Simulation summary

Formula, Space group, System, lab value, Theory, Remark, Result
tetragonal MnAuAg, I4mm, -, -, DFT (LDA), doubtful: it includes the strain energy of another functional's geometry, formation energy 0.20 eV/atom
hexagonal ordered Nb2BSn0.5Ge0.5, P-6m2, -, -, DFT (r2SCAN), -, lattice constant a 3.313 Å; lattice constant c 13.19 Å
tetragonal CuBO2, I-42d, "(110) surface plane, 12.2 Å thick film", -, SevenNet-0+D3(BJ) (machine-learned potential), -, surface energy 0.79 J/m2
trigonal ordered YPt2In0.5Ga0.5, P-3m1, -, -, hybrid DFT (HSE06), -, density of states within about 0.4 eV of the Fermi level 0.427 states/eV per atom; shear modulus (Hill average) 39.36 GPa; Young's modulus (Hill average) 107.6 GPa; elastic constant C11 191.7 GPa; elastic constant C12 134.0 GPa; elastic constant C13 95.79 GPa
magnesium metasilicate ilmenite, -, "indium atom occupying a silicon lattice site (In(Si)), site fraction 1/8", "undoped MgSiO3 (enstatite, Pbca): band gap = 8.8 eV (300 K, normal-incidence specular reflectance)", PBE0, -, computed widest gap near the Fermi level 6.388 eV; computed gap between filled and empty levels 0.000 eV; net spin moment of the cell 1 μB; largest spin moment on one atom 0.101 μB
orthorhombic Pd5Si, Cmcm, -, -, DFT-PBEsol, -, density of states within about 0.4 eV of the Fermi level 0.708 states/eV per atom
Hf2WIrO8, Cmmm, "neutral O vacancy (next to 2 Hf and 1 Ir), 24-atom cell, from the pure elements", -, r²SCAN+D3(BJ)-ATM, -, formation energy 4.74 eV
cubic FrVN2, Fd-3m, "tantalum atom occupying a vanadium lattice site (Ta(V)), site fraction 1/8", -, DD-PBE0, -, computed widest gap near the Fermi level 1.050 eV; computed gap between filled and empty levels 1.050 eV
rhombohedral HfTeH2, R3m, "arsenic atom occupying a tellurium lattice site (As(Te)), site fraction 1/16", -, hybrid DFT (HSE06), -, computed widest gap near the Fermi level 0.714 eV; computed gap between filled and empty levels 0.000 eV
YScSb2, -, "thin (001)-oriented layer, approx. thickness: 8 Å, orientation: {110} (parent cubic basis)", -, DFT-PBEsol, -, density of states within about 0.2 eV of the Fermi level 0.253 states/eV per atom
Y2Sc3InN6, Pmmm, "Cd substituting for In, 1 in 4", -, r²SCAN+D3(BJ)-ATM, -, computed widest gap near the Fermi level 0.855 eV; computed gap between filled and empty levels 0.000 eV
silicon monotelluride, -, two-dimensional crystal, -, hybrid DFT (HSE06), -, computed widest gap near the Fermi level 1.190 eV; computed gap between filled and empty levels 1.190 eV
tetragonal Mg2CuInS4, I-42m, -, -, DFT-PBEsol, -, volume 21.6 Å³/atom
Mg6S5Se, C2/m, "(010) surface, 16.6 Å film", -, HSE12s, -, ionization potential 5.64 eV
tetragonal Zr2Co2Al, P4/mbm, "(100) surface plane, 6.9 Å thick film", -, hybrid DFT (HSE06), -, work function 3.40 eV
MoPt5Cu4, P4/mmm, "(110) surface, 5.8 Å film", -, hybrid DFT (HSE06), -, work function 5.09 eV
tetragonal V3NbCo2, P4/mmm, -, -, DFT-PBEsol, -, density of states within about 0.4 eV of the Fermi level 1.394 states/eV per atom; spin polarisation near the Fermi level 12.34 %; largest spin moment on one atom 0.841 μB
monoclinic FeCr2Se4, C2/m, "(110) surface plane, 6.8 Å thick film", -, DFT-PBEsol, "doubtful: the average over energy may be far from the value at the Fermi level itself, and can even change the other way", density of states within about 0.2 eV of the Fermi level 0.679 states/eV per atom
TaNb8, I4/mmm, "neutral Nb vacancy (next to 8 Nb), 27-atom cell", -, hybrid DFT (HSE06), -, density of states within about 0.4 eV of the Fermi level 1.114 states/eV per atom
orthorhombic ordered Cd0.5Zn0.5Se0.5Te0.5, Pmn21, -, -, DFT (r2SCAN), -, lattice constant a 4.289 Å; lattice constant b 8.769 Å; lattice constant c 6.041 Å
monoclinic Au8InSn2, C2/m, "(100) surface plane, 22.1 Å thick film", -, DFT (r2SCAN), -, density of states within about 0.2 eV of the Fermi level 0.335 states/eV per atom
orthorhombic ordered Hg0.6Mg0.4S0.8Se0.2, Imm2, -, -, DFT-PBEsol, -, volume 20.0 Å³/atom
CaLaSe2, I41/amd, "(001) surface, 11.9 Å film", -, HISS, doubtful: it includes the strain energy of another functional's geometry, surface energy 0.47 J/m2
tetragonal Ir2PtNiAl4, P4mm, "(110) surface plane, 4.2 Å thick film", -, DFT (r2SCAN), -, density of states within about 0.2 eV of the Fermi level 0.523 states/eV per atom
Al5PSb4, I-4, "neutral Al vacancy (next to 4 Sb), 40-atom cell", -, HLE17, "doubtful: the moment doesn't fit the electron count, so bands are partly filled on this k-mesh", net spin moment of the cell 0.783 μB; largest spin moment on one atom 0.069 μB
orthorhombic Mg4La2AuAg, Amm2, "(110) surface plane, 6.0 Å thick film", -, PET-OMAD-S (machine-learned potential), -, surface energy 0.95 J/m2
In2NSb, Pmc21, -, -, DFT (r2SCAN), -, density of states within about 0.4 eV of the Fermi level 0.173 states/eV per atom; shear modulus (Hill average) 25.51 GPa; Young's modulus (Hill average) 68.45 GPa; Poisson's ratio (Hill average) 0.342; longitudinal speed of sound in a polycrystal 4.085 km/s; transverse speed of sound in a polycrystal 2.003 km/s
orthorhombic HfSnO4, Cmmm, "neutral hydrogen interstitial defect (H(i)), periodic cell with 48 atoms", -, DFT (r2SCAN), -, largest shift of a host atom 0.244 Å
In4Al4P5Sb3, Pm, "neutral P-on-Sb antisite (next to 1 Al and 3 In), 64-atom cell, from the pure elements", -, r²SCAN+SOC, doubtful: it includes the strain energy of another functional's geometry, formation energy -0.65 eV
hexagonal Zr4C2SbS, P-6m2, -, -, PET-OMat-S (machine-learned potential), -, bulk modulus 142 GPa
rhombohedral BaHfAs2, R-3m, "(11-20) surface plane, 8.0 Å thick film", -, DFT (r2SCAN), -, mean distance to the nearest neighbour 2.768 Å; distance between the film's outermost nuclei 6.675 Å; shortest distance between two atoms 2.564 Å
rhombohedral Mg4Zn3, R-3, "neutral missing magnesium atom (v(Mg)) (next to 2 Mg and 6 Zn), 28-atom supercell, Zn-rich conditions", -, DFT-PBEsol, -, formation energy 0.15 eV